First-principles data

AgCd2(PO4)2 in P-1 by r2SCAN → electron DOS effective mass 16 m₀, effective conduction band density of states (300 K) 1.6e+21 per cm³, energy difference from the first conduction band to the next with the same spin 1.95 eV, hole effective mass mp* 4.8 m₀, density of states effective mass of holes 9.2 m₀, effective density of states in the valence band at 300 K 7e+20 per cm³
C22H32N12O10Zn in P-1 by r2SCAN+rVV10 → hole effective mass at 4° from the c axis 6.9 m₀, effective mass of holes at 9° to the ac-plane normal 8.8 m₀, hole mass 13° off the bc-plane normal 24 m₀
Zr4GeC2 in Cmcm by r2SCAN → ε″ (interband, 0.5 eV) 40, ε″ (interband, 0.75 eV) 24, ε″ (interband, 1 eV) 24, ε″ (interband, 1.25 eV) 22, ε″ (interband, 1.5 eV) 15, ε″ (interband, 2 eV) 14
LaNi5Ge2 in Immm by r2SCAN → formation energy from the elements -0.4 eV atom⁻¹
Sr7Sb3N2 in I4/mmm by r2SCAN+rVV10 → bulk modulus B 46 GPa
In2Sn2S5 in C2/m by r2SCAN+rVV10 → per-atom electron population of the occupied S(3p) states 4.6, band center ε_3p − E_VBM of occupied S states -3.59 eV
BaPt3Ga2 in P6/mmm by r2SCAN → per-atom electron population of the occupied Ba(5p) states 5.9, EF-referenced center of mass of the occupied Ba 5p partial DOS -13.61 eV, per-atom electron population of the occupied Pt(5d) states 9.1, EF-referenced center of mass of the occupied Pt 5d partial DOS -3.63 eV, per-atom electron population of the occupied Ga(4s) states 1.3, EF-referenced center of mass of the occupied Ga 4s partial DOS -7.23 eV
Y6MnAs2 in P-62m by r2SCAN+rVV10 → per-atom electron population of the occupied Y(4d) states 2.1, EF-referenced center of mass of the occupied Y 4d partial DOS -1.80 eV, per-atom electron population of the occupied Mn(3d) states 5.5, EF-referenced center of mass of the occupied Mn 3d partial DOS -3.06 eV, per-atom electron population of the occupied As(4s) states 1.5, EF-referenced center of mass of the occupied As 4s partial DOS -11.34 eV
Gd2(CN2)NI in Cmmm by r2SCAN → calculated band gap 2.0 eV
KCuAm2Se4 in Cmcm by r2SCAN+rVV10 → modulus of the copper nuclear quadrupole coupling e²Qq/h 8.61 MHz, highest Cu NQR frequency 4.84 MHz
K3Er2YS6 in C2/m by r2SCAN+rVV10 (remark: 4f levels left out) → calculated smallest direct gap 3.08 eV
VMn2Ga5 in I4/mmm by r2SCAN → V magnetic moment -1.91 μB, Mn magnetic moment 3.28 μB
Zr2NiPd3Al2 in P3m1 by r2SCAN → main component Vzz of the EFG tensor at Ni -1.60 ×10²¹ V/m², asymmetry parameter η of the Ni EFG tensor 0.00, modulus of the nickel nuclear quadrupole coupling e²Qq/h 6.27 MHz, highest Ni NQR frequency 3.13 MHz
Zr8Zn in I4/mmm by r2SCAN → electron count per formula unit in the interstitial region 0.06
Cs2AgMnSe4 in Fddd by r2SCAN+rVV10 → average QTAIM atomic volume of Cs 38.6 Å³, average QTAIM atomic volume of Ag 22.2 Å³, average QTAIM atomic volume of Mn 11.7 Å³, average QTAIM atomic volume of Se 36.2 Å³
Pd3CuGe2 in Ibam by r2SCAN → lightness (L*) 78, a* (CIELAB colour) 4, colour coordinate b* 4, CIELAB chroma C* 6
Ba5NbN5 in Pbcm by r2SCAN → average QTAIM atomic volume of Ba 26.6 Å³, average QTAIM atomic volume of Nb 12.8 Å³, average QTAIM atomic volume of N 19.7 Å³
HfMoFe4 in F-43m by r2SCAN → plasma frequency ωp 3.19 eV, √⟨v_F²⟩ 2.53 ×10⁵ m/s, electrical resistivity times electron MFP 13.4 ×10⁻¹⁶ Ω m², transport spin polarization 7 %
ThAu in Cmcm by r2SCAN → total magnetic moment per atom 0.2 μB/atom
UIClF in R3m by r2SCAN+rVV10 → calculated band gap 1.4 eV
In2WO4 in P-3m1 by r2SCAN+U → per-atom electron population of the occupied O(2p) states 4.8, band center ε_2p − E_VBM of occupied O states -3.90 eV
Zr2Ir2Zn in Immm by r2SCAN → formation energy from the elements -0.8 eV atom⁻¹
CeRu2SiC in Cmcm by r2SCAN → mean atomic volume 16 Å^3/atom
C10H9Cl3IO4S4 in P-1 by r2SCAN+rVV10 → Bader partial charge averaged over C sites -0.13 e, Bader partial charge averaged over H sites 0.09 e, Bader partial charge averaged over O sites -1.05 e, Bader partial charge averaged over S sites 0.41 e, Bader partial charge averaged over I sites 0.31 e, Bader partial charge averaged over Cl sites 0.93 e